Computed values

compound & space group & system & functional & remark & result \\
\hline
CH$_2$C(CH$_2$)NH surface species on a CoSi$_2$(111) slab with silicon termination & - & - & rev-vdW-DF2 & - & shortest C-Si distance (adsorbate C, surface Si) 1.95 Å; shortest N-Si distance (adsorbate N, surface Si) 1.82 Å; shortest N-Co distance (adsorbate N, surface Co) 2.09 Å; r$_{max}$(C–H), adsorbate-internal bonds 1.10 Å; largest C-C bond length inside the adsorbate 1.48 Å; C–N bond length in the adsorbate 1.45 Å \\
aqueous-phase ligand substitution [Ni(H$_2$O)$_6$]²⁺ + C$_2$H$_4$NO$_2$⁻ → [Ni(C$_2$H$_4$NO$_2$)(H$_2$O)$_4$]⁺ + 2 H$_2$O & - & ligand, in any protonation state: glycinate & PBE0-D3(BJ)/SMD//B3LYP-D4 with 12 explicit outer waters & the same calculation in ωB97M-V/SMD missed its lab check; the method's mean absolute error on like measurements is 2.2 log units & log10 of the stability constant at 25 °C 10.1 \\
clean molybdenum (110) surface & - & bis(cyclopentadienyl)dihydridomolybdenum adsorbed on a full inhibitor layer of acetic acid (bound by AcOH → C2H3O* + O* + ½ H2; 3.9 per nm²), in-plane cell area 1.54 nm² & rev-vdW-DF2//r2SCAN+rVV10 & not checked against measurements & molecular adsorption energy, E(surface + molecule) − E(surface) − E(molecule) 0.03 eV \\
the gas-phase reaction WF6 + SiCl(OSiH3)3 → WClF5 + SiF(OSiH3)3 & - & second reactant: a molecular model of a chloride; surface modeled: silica & PBE0-D3(BJ)//ωB97X-D3(BJ) & not checked against measurements & enthalpy of reaction at 298 K -13.0 kJ/mol \\
VN & P-6m2 & Al migration by the vacancy mechanism, on V's site, paired with a vacancy of V & optB86b-vdW on r2SCAN geometries & not checked against measurements; a structure wasn't relaxed in its final electronic state; activation energies built on it missed their lab check & in-plane migration barrier, (001) plane 2.63 eV; upper bound on the migration barrier for three-dimensional diffusion 3.08 eV; maximum saddle-point energy of the dopant-moving jumps, with the lowest dopant–vacancy pair as zero 1.27 eV \\
AlHCl(a) → AlCl(a) + H(a) on the Rh(111) facet & - & - & rev-vdW-DF2 & this method missed its lab check; a bond is so stretched that an adsorbate may be little more than its pieces & E$_{TS}$ − E$_{IS}$, with the adsorbed reactant as initial state 0.02 eV \\
tetragonal (P42/nmc) Hf0.5Zr0.5O2 with Fe on 18.8% of the cation sites and compensating vacancies on 4.69% of the O sites & - & stress-free, one quasi-random Hf13Zr13Fe6O61 cell & r2SCAN meta-GGA & not checked against measurements; the tetragonal cell is distorted, and is tetragonal only on average & computed electronic band gap (counting any defect levels) 1.6 eV \\
Si(nPr)(OMe)3 adsorbed on Si(100)-(2×1), with one OH and one H on each dimer, and every OH on the same side of the row & - & intact molecule, surface coverage 0.42 nm^-2 & RPBE-D3//r2SCAN+rVV10 & not checked against measurements & adsorption energy, defined as E(adsorbate/surface) − E(surface) − E(free adsorbate) -0.74 eV \\
monoclinic Ga$_2$O$_3$ & - & C$_{i}$ center, spin state with total moment 1 μB for defect charge +3 and 0 μB for defect charge +2, metastable form of the defect at charge +2 & r2SCAN meta-GGA & one charge is never the lowest (negative U); one vibration describes it poorly; from an extrapolated curve; such barriers missed their lab check, and real ones can be far lower & E$_b$,n (classical, CC diagram, q = +3 before capture) 0.01 eV; nonradiative electron capture barrier in the Marcus approximation, charge state +3 before capture 0.01 eV \\
clean (110) surface of NiAl & - & S atom (bonded to H and C, and to Ni of the surface) of intact adsorbed BuSH, adsorption density 1.08 nm⁻² & r2SCAN ΔSCF on r2SCAN+rVV10 geometries & not checked against measurements & core-level S 2p3/2 binding-energy shift (relative to S bonded to H and C in gaseous BuSH, after adding the adsorbate-free surface's work function) -0.57 eV; initial-state part of the S 2p3/2 shift (relative to S bonded to H and C in gaseous BuSH, after adding the adsorbate-free surface's work function) 2.36 eV; final-state (screening) part of the S 2p3/2 shift (relative to S bonded to H and C in gaseous BuSH, after adding the adsorbate-free surface's work function) -2.93 eV \\
α-Al2O3 & R-3c & Y on Al's site, charge +1, spin 1/2, about C1 symmetry, nucleus: Al with 5 O at 1.79 to 2.00 Å, 2.34 Å from the atom with the most spin & HSE06 hybrid DFT & - & net unpaired spin inside the atomic Voronoi polyhedron -0.004 electrons; s-projected spin magnetization within the atom's PAW sphere -0.002 electrons; integrated p spin density inside the atomic PAW sphere -0.003 electrons \\
amorphous TiO2 with 4.1 OH per nm² & - & tricarbonyl(trimethylenemethane)ruthenium adsorbed on a full inhibitor layer of acetic acid (bound by AcOH + OH* → C2H3O2* + H2O; 4.1 per nm²), less one molecule per cell,, 1.46 nm² cell & r2SCAN+rVV10 & not checked against measurements; one patch of a glass that a learned potential made & molecular adsorption energy, E(surface + molecule) − E(surface) − E(molecule) -0.79 eV \\
amorphous In2O3 & - & O atom (bonded to 4 In; 2.99 Å from the defect) at an O vacancy (charge +2; the missing O was bonded to 3 In; nearest metals In at 2.5 Å, In at 2.9 Å, In at 3.2 Å, In at 3.6 Å and In at 3.8 Å) & r2SCAN meta-GGA & not checked against measurements; a learned potential made the glass; includes a lasting rearrangement of the glass; without the cell's charged background, about 0.2 eV higher per unit of positive charge; with the core hole its sign may differ & O 1s binding energy shift in the initial-state approximation, relative to the O mean in the pristine film 0.18 eV; initial-state ΔBE(O 1s) vs. the same atom without the defect 0.24 eV \\
indium phosphide InP & - & Ni$_{i}$ center, zero net charge & GGA-PBEsol & - & distance between Ni and its 3 nearest P neighbours 2.33 Å; Ni–P bond-stretching stiffness for each of the 3 P atoms closest to Ni 1.9 eV/Å²; distance between Ni and its 3 nearest In neighbours 2.66 Å; Ni–In bond-stretching stiffness for each of the 3 In atoms closest to Ni 2.2 eV/Å² \\
gas-phase reaction GaEt → Ga + Et & - & - & ωB97M-V//PBE0-D3(BJ) & not checked against measurements & BDE_298 234.1 kJ/mol; ΔG$_{rxn}$ at 298 K and 1 bar 197 kJ/mol; ΔG$_{rxn}$ at 500 K and 1 bar 171 kJ/mol; ΔG$_{rxn}$ at 700 K and 1 bar 145 kJ/mol \\
near-interface Ga_Al in an a-Al$_2$O$_3$/a-InGaZn$_4$O$_7$ stack & - & 0.9 Å into the amorphous Al2O3 from interface 1, at a site bonded to 4 O, Fermi level at the VBM of amorphous InGaZn4O7, against α-Ga and fcc Al & r2SCAN meta-GGA & one site in one model; not checked against measurements & E$_{form}$(q = 0) 2.94 eV \\
cyclo-CCCCHCH adsorbed on Ru(10$\bar{1}$5) & - & - & rev-vdW-DF2 & - & adsorbate net charge from Bader charge analysis -1.10 e; work function shift on adsorption at 1 adsorbate per 1.35 nm² -0.20 eV; highest-frequency harmonic mode of the adsorbate 3106 1/cm \\
non-crystalline HfO$_2$ with 6.7 surface OH groups per square nanometer & - & reaction O-H* + HfCp2Cl2 → O-Hf(C5H5)Cl2* + CpH (HfCp2Cl2 = dichlorobis(cyclopentadienyl)hafnium) at a full inhibitor layer of bis(dimethylamino)dimethylsilane (bound by SiMe2(NMe2)2 + H* → SiC4H12N* + C2H7N; 1.7 per nm²), in-plane cell area 1.19 nm² & r2SCAN+rVV10 & not checked against measurements; includes a rearrangement of the surface; one patch of a glass that a learned potential made & ΔE, separated reactants → adsorbed products -0.51 eV; reaction energy including product desorption, relative to the separated reactants 0.00 eV \\
otherwise clean Ge(001)-2×1, with one P atom as the first atom's partner in its dimer & - & reaction H* + H* → H2(g) (recombinative desorption) at neighbouring atoms of two dimers in one row (Ge-H and Ge-H), 2.56 nm² cell & transition-state theory on r2SCAN+rVV10 & this method missed its lab check on barriers & log10 of the rate constant in s⁻¹ at 300 °C -0.4; log10 of the rate constant in s⁻¹ at 400 °C 1.7; log10 of the rate constant in s⁻¹ at 500 °C 3.2 \\
a 5-atom Co cluster on monolayer h-BN & - & lowest flat-lying form & r2SCAN+rVV10 & the flat form may be barely stable, or a saddle; the flat form isn't level & r$_{min}$(Co-Co) within the cluster 2.27 Å; shortest distance to a surface N atom 2.18 Å; Σq_Bader over the cluster atoms 0.16 e; μ$_{spin}$(cluster), Hirshfeld 10.9 μB; cluster adhesion energy referenced to the unrelaxed gas-phase cluster in its supported shape (positive means bound) 1.35 eV \\
bcc Mo(110) / 7 atomic planes of Ta-terminated rock-salt TaN(111) / fcc Cu(111) junction & - & stacking sequence from the bottom, 10:9:12 surface-cell match, coherency strain at most 3.8%, relative azimuthal rotation of close-packed rows between neighbours 0° then 29° & r2SCAN meta-GGA & an idealized interface; a lower structure may exist & lower Mo/TaN interfacial interlayer spacing 2.34 Å; minimum Mo–N separation across the lower Mo/TaN interface 3.67 Å; minimum Mo–Ta separation across the lower Mo/TaN interface 2.72 Å \\
amorphous In-Ga oxide (In:Ga = 1:1) & - & O atom (bonded to 1 In and 2 Ga; 2.47 Å from the defect) at interstitial H (charge +1; as a hydroxyl; nearest metals Ga at 2.4 Å, In at 2.6 Å, Ga at 2.9 Å, In at 3.0 Å and In at 3.2 Å) & r2SCAN meta-GGA & not checked against measurements; a learned potential made the glass; without the cell's charged background, about 0.2 eV higher per unit of positive charge; with the core hole its sign may differ & O 1s binding energy shift in the initial-state approximation, relative to the O mean in the pristine film 0.20 eV; initial-state ΔBE(O 1s) vs. the same atom without the defect 0.24 eV \\
aqueous oxidation of the Si-H bond of Si(SiH3)(CH3)(OH)-H (a cluster model of silicon with carbon) by peracetic acid & - & stepwise oxidation mechanism, 3 additional explicit waters, etchant concentration 1 mol/L & r2SCAN-D4/SMD//B3LYP-D4 & this method missed its lab check & ΔG of the reactant complex vs. separated reactants (25 °C) 17.5 kJ/mol; ΔG‡(TS1) vs. separated reactants (Si–O formation, 25 °C) 87.7 kJ/mol; free energy of the adduct intermediate relative to the isolated reactants at 25 °C 72.2 kJ/mol; G(TS2) − G(separated reactants) at 25 °C (TS2: H–O formation, Si–H and O–O cleavage) 69.0 kJ/mol; G(product complex) − G(separated reactants) at 25 °C -431.4 kJ/mol \\
titanium nitride TiN & Fm$\bar{3}$m & unsupported 1.8-nm-thick nanosheet with (110) faces, made, thickness of 12 atomic planes & RPBE on rescaled r2SCAN geometries & functionals differ widely on its moments & density of states at the Fermi level 0.497 states/(eV atom) \\
amorphous Ta$_2$O$_5$ surface of 4.7 OH/nm² carrying the O-MoO$_2$Cl* product of the MoO$_2$Cl$_2$ step O-H* + MoO$_2$Cl$_2$ → O-MoO$_2$Cl* + HCl & - & H2 adsorbed, 1.27 nm² slab cell, gas phase at 10 Pa & transition-state theory on r2SCAN+rVV10 & not checked against measurements; one patch of a glass that a learned potential made; the precursor's own reaction is doubtful; the reference surface relaxed to a lower form; the slab has a lower form & base-10 logarithm of the equilibrium fractional coverage of the intact adsorbate at 250 °C, without reactions -7.9 \\
bare h-La$_2$O$_3$(0001) & - & N atom (in C2H6N; bonded to 2 C, and to 2 La of the surface) of the adsorbed product of the step SiMe3(NMe2) → SiMe3* + NMe2*, adsorption density 0.83 nm⁻² & r2SCAN ΔSCF on r2SCAN+rVV10 geometries & not checked against measurements; the product may have lower forms; a little less sure, as it converged slowly & E$_B$(N 1s) − E$_B$(N 1s of N bonded to 2 C and one Si in SiMe3(NMe2) gas) -2.12 eV; core-hole screening contribution to the N 1s BE shift with respect to N bonded to 2 C and one Si in the free Me3SiNMe2 molecule -1.64 eV \\
SiGe:Tl (F-43m, [Tl] = 1.5×10²¹ cm⁻³, 6.25% of the Ge sublattice) & - & neutral dopants arranged periodically in an ordered alloy, fixed undoped r2SCAN cell, without spin-orbit interaction & LAK on r2SCAN geometries & the same calculation in HSE06 missed its lab check; the mass is rough, as the band is strongly mixed & hole conductivity effective mass 0.368 mₑ; plasma energy E$_p$ without background dielectric screening 2.34 eV \\
aluminum nitride AlN & - & As$_{Al}$ center, charge state -2, off-center As, free-carrier scattering neglected, defect concentration 1×10²⁰ cm⁻³ & r2SCAN + T-matrix and Boltzmann transport & this method missed its lab check on dopants that give free carriers; the defect's scattering is probably a little low & 300 K lattice thermal conductivity k$_{⊥c}$ 91.5 W/m·K; lattice thermal conductivity along the c axis at 300 K 95.6 W/m·K \\
polar orthorhombic (space group No. 29) ZrO$_2$ co-substituted with La (6.25% of cation sites) and Ce (3.12% of cation sites) plus compensating O-site vacancies (1.56% of O sites) & - & σ = 0, Zr$_{29}$La$_2$CeO$_{63}$ SQS (one configuration), lowest path found for P reversal of 32 f.u., no constraint on the path & HSE06 on r2SCAN+rVV10 geometries & not checked against measurements; the saddle is unconfirmed & ferroelectric switching barrier 25.6 meV per formula unit \\
nickel silicide NiSi$_2$ & Fm$\bar{3}$m & unsupported 1.86-nm-thick nanosheet with (111) faces, made, 18 atomic layers thick, Si surface and Ni subsurface layers on each side, 0.78 Å apart before relaxation & RPBE on rescaled r2SCAN geometries & this method missed its lab check on elements' work functions & work function Φ 4.50 eV \\
surface reaction CH(a) → C(a) + H(a) on the Ir(111) facet & - & - & rev-vdW-DF2 & - & d$_{TS}$(C-H), breaking bond 1.53 Å; TS imaginary mode frequency with a frozen slab (absolute value) 939 1/cm; transition-state net Bader charge of the adsorbate -0.39 e; ZPE correction to E$_a$,fwd -0.13 eV \\
Al(111) surface carrying 21.8 adsorbed oxygen atoms per nm², with no termination before adsorption & - & reaction H2O(g) → O(surface) + H2(g), 0.83 nm² slab cell & RPBE//r2SCAN+rVV10 & r2SCAN+rVV10 missed its lab check; a rebuilt layer, which a real surface needn't reach & mean reaction energy between zero coverage and this coverage -1.93 eV \\